Simulation summary

We ran RPBE//rev-vdW-DF2 on (CH3)2NNH2 adsorbed on Ir(111) precovered with 1.9 hfac per nm² (1.61 nm² cell, hfac: hexafluoroacetylacetonate) (remark: the same calculation in rev-vdW-DF2 missed its lab check on clean surfaces; the clean surface's cell may differ in width) and found that its adsorption energy relative to that on the clean surface (positive = destabilized) is 0.26 eV.
We ran r2SCAN on r2SCAN+rVV10 geometries on S-site-doped 2H-MoS$_{2}$ (P63/mmc) with an atomic ratio Sb/(S + Sb) of 2.08% (7.7×10²⁰ cm⁻³) (bulk layered crystal, periodic array of neutral dopants, at the undoped r2SCAN+rVV10 lattice, no spin-orbit coupling) (remark: the same calculation in HSE06 missed its lab check) and found that its m*$_{h}$,opt is 1.00 m0 and its unscreened plasma frequency is 1.03 eV.
When the (Zr$_\text{Y}$–Zr$_\text{Y}$) defect complex in bixbyite yttrium oxide (charge -1, spin 1/2, on the Y site with 6 O at a mean 2.28 Å and the Y site with 6 O at a mean 2.28 Å, about C1 symmetry, nucleus: Y with 6 O at 2.25 to 2.36 Å, 3.76 Å from the atom with the most spin) is calculated with r2SCAN on HSE06 geometries (remark: hardly checked against measurements for such a metal; the isotropic part lacks core polarization), the isotropic hyperfine constant a of yttrium-89 is -1.17 MHz and the axial component b of the ⁸⁹Y hyperfine tensor (where A∥ = a + 2b) is -1.51 MHz.
We ran PBEsol on HSE06 geometries on the (Mg$_\text{Si}$–K$_\text{i}$) defect complex in alpha-quartz silica (charge 0, spin 1/2, about C1 symmetry, nucleus: O with 2 Si at 1.64 to 1.66 Å and 1 K at 2.77 Å, 5.01 Å from the atom with the most spin) (remark: HSE06, which gave the structure, may spread the hole too far) and found that its a$_{iso}$(¹⁷O) is -7.97 MHz, its anisotropic ¹⁷O hyperfine coupling constant b (A∥ = a + 2b) is -2.38 MHz, its ¹⁷O quadrupole coupling constant is -5.36 MHz and its ∫(ρ↑ − ρ↓) dV over the atom's Voronoi cell is 0.014 electrons.
We ran r²SCAN on the (S$_\text{N}$–V$_\text{N}$) defect complex in gallium nitride (charge +1, C1 symmetry, local vibrational mode: the 2nd highest of 3, in a phonon gap) (remark: its lab check passed, but had no case like this) and found that its harmonic vibrational frequency is 387 1/cm and its harmonic vibrational wavenumber after ³²S → ³⁴S isotopic substitution at the S atom of the defect is 378 1/cm.
We ran PBEsol on rescaled r2SCAN geometries on an additional Ar atom in a-Ru$_{50}$Ta$_{50}$ (mean over cells, without zero-point energy) (remark: not checked against measurements; a site's energy may be too low, if the glass itself settled; a most stable site has a host atom moved to another place, and a lower one may have been missed; a learned potential made the glass) and found that its E$_{s}$ at the lowest-energy site per atom, relative to gas-phase Ar is 6.02 eV.
When thermal ALD of Mo5Si3 on Si-terminated Mo5Si3(110) from MoO2Br2, then SiH2Cl2 (doses: 10 Pa for 2 s then 100 Pa for 10 s, with 5 s purges) is calculated with a mean-field microkinetic model on optB88-vdW//rev-vdW-DF2 (worse than guessing on published processes) (remark: this model missed its lab check; some by-products' volatility is assumed; saturation is unsure, as dense layers rebuild the surface; no growth of Mo5Si3, with solid SiO2 favoured; that may be false, as this functional puts deposition too far uphill), the net Mo GPC at 400 °C is 0.00 atoms/nm² and the net Si GPC at 400 °C is 0.00 atoms/nm².
We ran DD-PBE0 on an interstitial H atom in amorphous InGaSnZnO of composition In:Ga:Sn:Zn = 2:1:1:2 (remark: a learned potential made the glass; not checked against measurements; leaves out levels buried in the valence band; some of its traps are shallow in r2SCAN, and may ionise in a larger cell) and found that its spread (standard deviation) across sites of the occupied Kohn–Sham defect state for a hydroxyl next to two trapped electrons, charge state -1 is 0.52 eV.